Calculated properties

According to a test of r2SCAN's magnetic order (no splitting calculated), NaCrH4 in P21/c has a mean AM spin splitting at the HSE06 level of 0.000 eV.

According to a study of an altermagnet's splitting in HSE06 (with r2SCAN's k-mesh correction), NaMn2SbSe in I41md (remark: from a coarse k-mesh) has a mean AM spin splitting at the HSE06 level of 0.246 eV.

At the a test of r2SCAN+U's magnetic order (no splitting calculated) level, Li3MnFe2F12 in P21/c shows a mean AM spin splitting at the HSE06 level of 0.000 eV.

At the a test of r2SCAN's magnetic order (no splitting calculated) level, AlRuO4 in Pnc2 shows a mean AM spin splitting at the HSE06 level of 0.000 eV.

According to a study of an altermagnet's splitting in HSE06 (with r2SCAN's k-mesh correction), epsilon-FeO(OH) in Pmn21 has a mean AM spin splitting at the HSE06 level of 0.100 eV.

According to a test of r2SCAN+U's magnetic order (no splitting calculated), NaZr2VF11 in C2/m has a mean AM spin splitting at the HSE06 level of 0.000 eV.

According to a test of r2SCAN's magnetic order (no splitting calculated), CuHgO2 in P21/c has a mean AM spin splitting at the HSE06 level of 0.000 eV.

According to a test of r2SCAN's magnetic order (no splitting calculated), MnAsO4 in C2/c has a mean AM spin splitting at the HSE06 level of 0.000 eV.

According to a study of an altermagnet's splitting in HSE06 (with r2SCAN's k-mesh correction), Ni2PdF6 in P42/mnm has a mean AM spin splitting at the HSE06 level of 0.039 eV.

According to a test of r2SCAN's magnetic order (no splitting calculated), CrNbO4 in I41md has a mean AM spin splitting at the HSE06 level of 0.000 eV.

At the a study of an altermagnet's splitting in HSE06 (with r2SCAN's k-mesh correction) level, double perovskite NaLa2RuO6 (remark: from a coarse k-mesh) shows a mean AM spin splitting at the HSE06 level of 0.025 eV.

At the a study of an altermagnet's splitting in HSE06 (with r2SCAN's k-mesh correction) level, LiCoF4 in Cc (remark: from a coarse k-mesh) shows a mean AM spin splitting at the HSE06 level of 0.081 eV.

According to a study of an altermagnet's splitting in HSE06 (with r2SCAN+U's k-mesh correction), Co2O(PO4) in C2/c (remark: from a coarse k-mesh) has a mean AM spin splitting at the HSE06 level of 0.083 eV.

At the a study of an altermagnet's splitting in HSE06 (with r2SCAN's k-mesh correction) level, Ca2CoFeO5 in Pmc21 (remark: from a coarse k-mesh) shows a mean AM spin splitting at the HSE06 level of 0.016 eV.

At the a study of an altermagnet's splitting in HSE06 (with r2SCAN+U's k-mesh correction) level, Fe2OF4 in Cc shows a mean AM spin splitting at the HSE06 level of 0.038 eV.

At the a test of r2SCAN's magnetic order (no splitting calculated) level, stannite-type Cu2FeGeS4 shows a mean AM spin splitting at the HSE06 level of 0.000 eV.